formula; space group; case; method; remark; result
K2IrF6 (potassium hexafluoroiridate(IV)); P-3m1, no. 164; V_F^0, calculated in a cell of 27 atoms; r²SCAN+D3(BJ); -; "M_tot per cell 2 Bohr magnetons; maximum site-projected spin moment 0.514 Bohr magnetons"
NiRu4Y5; P4/mmm, no. 123; -; MACE-MPA-0 (machine-learned potential); without LO-TO splitting; highest Γ-point phonon frequency 184 1/cm
cubic Laves phase Cr2Nb; -; As_Cr, 1 in every 16 substituted; r2SCAN; -; "cell parameter a 6.907 angstrom; ⟨d⟩ from the doped site to its 6 NNs 2.514 angstrom; relative variation of the volume per atom 0.395 %"
Ni2Co7Hf3; C2/m, no. 12; Ru_Ni, 1 in every 6 substituted; vdW-DF-cx; -; "mean density of states in a window of roughly ±0.4 eV centred on EF 1.317 states/eV per atom; DOS spin polarization near EF -24.03 %; M_tot per cell 14.74 Bohr magnetons; maximum site-projected spin moment 0.818 Bohr magnetons"
RhNdSi3; I4mm, no. 107; (100)-oriented surface, 4.2 Å slab; PBEsol+DMFT; -; "largest long-lived d-shell local moment in the paramagnetic state 0.062 Bohr magnetons; largest instantaneous d-shell magnetic moment 1.154 Bohr magnetons; ratio of the quasiparticle effective mass to the band mass 1.035"
Hf2NbAl; P4/mmm; neutral Al-on-Hf antisite, 32-atom cell; optPBE-vdW; -; mean density of states in a window of roughly ±0.4 eV centred on EF 0.883 states/eV per atom
orthorhombic copper germanate; Pmma, no. 51; -; SOGGA11; not the ground state; maximum site-projected spin moment 0.000 Bohr magnetons
Pt3S2Se2Te2; C2/m, no. 12; Se_Te^0, calculated in a cell of 27 atoms; r²SCAN+D3(BJ); -; mean density of states in a window of roughly ±0.4 eV centred on EF 0.212 states/eV per atom
CsPdCl3; Ibam; (110) surface, 8.3 Å film; HSE06; -; theoretical direct band gap 3.025 eV
Fe2Nb; Fd-3m, no. 227; Cu_Fe, 1 in every 16 substituted; PBEsol; doubtful; M_tot per cell 13.7 Bohr magnetons
ordered Sr0.375Ca0.625; Cmmm, no. 65; -; r2SCAN; -; enthalpy of formation 0.01 eV per atom
NiMg2O3; P-3m1, no. 164; (11-20)-oriented surface, 4.5 Å slab; HSE06; doubtful: the run may have ended in a false, metastable or unconverged electronic or spin state; valence band maximum below the vacuum level 3.33 eV